DFT results

According to EAM (force field), PtNiTa10 (C2/m) has a ΘD (elastic) of 237.2 K.

At the optB88-vdW level, Ag2SeI4 (I4/m) shows a ΘD (elastic) of 120.8 K.

According to PBEsol, TiNbC2 (R3m) has a ΘD (elastic) of 746.0 K.

At the PBEsol+D4 level, CsNaH2 (R3m) shows a ΘD (elastic) of 191.8 K.

According to PBEsol, IrHfSi2 (Pmn2_1) has a ΘD (elastic) of 296.0 K.

At the PET-OMAD-S (machine-learned potential) level, Al2B3N5 (Imm2) shows a ΘD (elastic) of 1250 K.

At the PBEsol level, ZrCuAl2 (P4/mmm) shows a ΘD (elastic) of 494.2 K.

At the r2SCAN level, HfMg2O4 (C2/m) shows a ΘD (elastic) of 497.8 K.

According to PBEsol, Mo2RuNb (P4/mmm) has a ΘD (elastic) of 404.0 K.

At the HSE06 level, GaNi2Cd (P4/mmm) shows a ΘD (elastic) of 311.2 K.

According to PBEsol, Zn2BeGe3As6 (C2) has a ΘD (elastic) of 340.5 K.

At the HSE06 level, BaSnZnSb2 (Cmc21) shows a ΘD (elastic) of 201.4 K.

At the GFN1-xTB (tight binding) level, Ga6NP5 (Pmm2) shows a ΘD (elastic) of 382.7 K.

According to PBEsol, cadmium aluminate (CdAl2O4) (Pnma) has a ΘD (elastic) of 662.9 K.

According to PBEsol, Cu2InNi (I-4m2) has a ΘD (elastic) of 296.7 K.

According to PET-OMAD-S (machine-learned potential), BeRb2Cs2AsP (R3m) has a ΘD (elastic) of 123.7 K.

According to HSE06, W2GeP (P4mm) has a ΘD (elastic) of 482.7 K.

According to SevenNet-l3i5 (machine-learned potential), MnNi5Sn2N2 (I4/mmm) has a ΘD (elastic) of 284.8 K.

At the r2SCAN level, PtPdBa2Ge6 (Amm2) shows a ΘD (elastic) of 278.8 K.

According to PBEsol, CdMgLi2Sb2 (P-4m2) has a ΘD (elastic) of 270.9 K.

At the r2SCAN level, InNbO4 (P2/c) shows a ΘD (elastic) of 483.0 K.

At the PBEsol level, RuTiHf2N4 (P2/m) shows a ΘD (elastic) of 499.7 K.

According to PBEsol, ZnBeSi2As4 (I-4) has a ΘD (elastic) of 410.2 K.

At the SevenNet-l3i5 (machine-learned potential) level, SrLaFe2O6 (Fm-3m) shows a ΘD (elastic) of 445.9 K.

According to MACE-MPA-0 (machine-learned potential), In3Al2P2As3 (Imm2) has a ΘD (elastic) of 286.2 K.

According to PET-OMat-S (machine-learned potential), AlIn3SbAs3 (Amm2) has a ΘD (elastic) of 242.7 K.

According to PBEsol, HT-PtTiGe (Pnma) has a ΘD (elastic) of 360.6 K.

At the PBEsol level, SrAgAsO4 (Cmcm) shows a ΘD (elastic) of 293.3 K.

According to PBEsol, SrCaS2O8 (R-3) has a ΘD (elastic) of 391.9 K.

At the PBEsol level, BeCd4S5 (I-4m2) shows a ΘD (elastic) of 256.5 K.

At the PBEsol level, CuRh2Ta (P4/mmm) shows a ΘD (elastic) of 406.7 K.

At the PBEsol level, InPt2Sc (Cmcm) shows a ΘD (elastic) of 265.9 K.